DFT results

Calculations on the interface of PbTiO3 with KSb0.5Ta0.5O3 grown on SrTiO3(001) with a dielectric-dependent hybrid with spin–orbit coupling (remark: this method failed a lab check: barrier for electrons) yield a conduction band offset (KSb0.5Ta0.5O3 relative to PbTiO3) of 1.35 eV.

With HSE06 with spin–orbit coupling, we obtain for the interface of In0.3125Ga0.6875As0.25Sb0.75 with Al0.75In0.25Sb grown on GaSb(001) a conduction band offset (Al0.75In0.25Sb relative to In0.3125Ga0.6875As0.25Sb0.75) of 0.807 eV, a valence band offset (In0.3125Ga0.6875As0.25Sb0.75 relative to Al0.75In0.25Sb) of 0.143 eV, a calculated energy gap of In0.3125Ga0.6875As0.25Sb0.75 of 0.313 eV and a calculated energy gap of Al0.75In0.25Sb of 1.26 eV.

With HSE06 with spin–orbit coupling, we obtain for the interface of Ga0.5625In0.4375As with GaSb0.375As0.625 grown on In0.375Al0.625As(001) a conduction band offset (GaSb0.375As0.625 relative to Ga0.5625In0.4375As) of 0.373 eV, a valence band offset (Ga0.5625In0.4375As relative to GaSb0.375As0.625) of -0.325 eV, a calculated energy gap of Ga0.5625In0.4375As of 0.719 eV and a calculated energy gap of GaSb0.375As0.625 of 0.766 eV.

Calculations on MgSe/AlP0.375Sb0.625 on AlAs0.625Sb0.375(110) with HSE06 with spin–orbit coupling (remark: this method failed a lab check: barrier for electrons) yield a conduction band offset (AlP0.375Sb0.625 relative to MgSe) of -0.0667 eV.

Calculations on InAs/GaSb on In0.75Al0.25As(001) with HSE06 with spin–orbit coupling yield a conduction band offset (GaSb relative to InAs) of 1.02 eV, a valence band offset (InAs relative to GaSb) of -0.646 eV, a calculated energy gap of InAs of 0.316 eV and a calculated energy gap of GaSb of 0.687 eV. When the interface of GaSb with InAs is measured, the conduction band offset is 0.88 eV (in size) and the valence band offset is 0.51 eV (GaSb's edge is the higher, broken-gap lineup; from measured gap break plus InAs gap).

With HSE06 with spin–orbit coupling, we obtain for the interface of Ga0.4375In0.5625As with Al0.3125Ga0.6875As0.125Sb0.875 grown on InP(001) a conduction band offset (Al0.3125Ga0.6875As0.125Sb0.875 relative to Ga0.4375In0.5625As) of 0.958 eV, a valence band offset (Ga0.4375In0.5625As relative to Al0.3125Ga0.6875As0.125Sb0.875) of -0.608 eV, a calculated energy gap of Ga0.4375In0.5625As of 0.601 eV and a calculated energy gap of Al0.3125Ga0.6875As0.125Sb0.875 of 0.952 eV.

Calculations on the interface of InP0.8125As0.1875 with In0.5Al0.5As0.5P0.5 grown on In0.5Al0.5As0.5P0.5(001) with HSE06 with spin–orbit coupling yield a conduction band offset (In0.5Al0.5As0.5P0.5 relative to InP0.8125As0.1875) of 0.568 eV, a valence band offset (InP0.8125As0.1875 relative to In0.5Al0.5As0.5P0.5) of 0.226 eV, a calculated energy gap of InP0.8125As0.1875 of 1.19 eV and a calculated energy gap of In0.5Al0.5As0.5P0.5 of 1.98 eV.

With HSE06 with spin–orbit coupling, we obtain for the interface of InAs with Al0.1875Ga0.8125As0.125Sb0.875 grown on InAs(001) a conduction band offset (Al0.1875Ga0.8125As0.125Sb0.875 relative to InAs) of 0.898 eV, a valence band offset (InAs relative to Al0.1875Ga0.8125As0.125Sb0.875) of -0.461 eV, a calculated energy gap of InAs of 0.300 eV and a calculated energy gap of Al0.1875Ga0.8125As0.125Sb0.875 of 0.737 eV.

With HSE06 with spin–orbit coupling, we obtain for the interface of Ga0.5In0.5As with Al0.25Ga0.75As0.625Sb0.375 grown on In0.25Al0.75As(001) a conduction band offset (Al0.25Ga0.75As0.625Sb0.375 relative to Ga0.5In0.5As) of 0.611 eV, a valence band offset (Ga0.5In0.5As relative to Al0.25Ga0.75As0.625Sb0.375) of -0.213 eV, a calculated energy gap of Ga0.5In0.5As of 0.727 eV and a calculated energy gap of Al0.25Ga0.75As0.625Sb0.375 of 1.12 eV.

With a dielectric-dependent hybrid with spin–orbit coupling, we obtain for the interface of AgNbO3 with CaHfO3 grown on KTaO3(001) (remark: this method failed a lab check: barrier for electrons) a conduction band offset (CaHfO3 relative to AgNbO3) of 3.23 eV.

With HSE06 with spin–orbit coupling, we obtain for the interface of InAs with InP0.375As0.625 grown on InP(001) a conduction band offset (InP0.375As0.625 relative to InAs) of 0.181 eV, a valence band offset (InAs relative to InP0.375As0.625) of 0.197 eV, a calculated energy gap of InAs of 0.319 eV and a calculated energy gap of InP0.375As0.625 of 0.697 eV.

Calculations on the interface of Ga0.375In0.625As with Al0.625Ga0.375As0.3125Sb0.6875 grown on InP(001) with HSE06 with spin–orbit coupling yield a conduction band offset (Al0.625Ga0.375As0.3125Sb0.6875 relative to Ga0.375In0.625As) of 1.05 eV, a valence band offset (Ga0.375In0.625As relative to Al0.625Ga0.375As0.3125Sb0.6875) of -0.307 eV, a calculated energy gap of Ga0.375In0.625As of 0.536 eV and a calculated energy gap of Al0.625Ga0.375As0.3125Sb0.6875 of 1.28 eV.